* HfZrO4 (Pc), Y on Hf's site next to a vacancy of O, polar orthorhombic phase, Hf and Zr in alternate (001) planes, charge 0, spin 1/2, on the O site with 2 Hf and 1 Zr at a mean 2.11 Å, about C1 symmetry, nucleus: Zr with 6 O at 2.03 to 2.22 Å, with the most spin: r²SCAN on HSE06 geometries (remark: the isotropic part lacks core polarization; in a test radical the isotropic part was over 25% off the all-electron value) ⁹¹Zr anisotropic hyperfine coupling constant b (A∥ = a + 2b) -12.3 MHz
* monoclinic ZrO2, C_{O}-C_{O} pair, charge +1, spin 1/2, on the O site with 3 Zr at a mean 2.09 Å and the O site with 3 Zr at a mean 2.09 Å, about C1 symmetry, nucleus: Zr with 6 O at 2.04 to 2.29 Å and 1 C at 2.36 Å, 3.27 Å from the atom with the most spin: r²SCAN on HSE06 geometries (remark: hardly checked against measurements for such a metal; the orbital term is left out, and may be large; the isotropic part lacks core polarization; in a test radical the isotropic part was over 25% off the all-electron value) ⁹¹Zr anisotropic hyperfine coupling constant b (A∥ = a + 2b) -4.19 MHz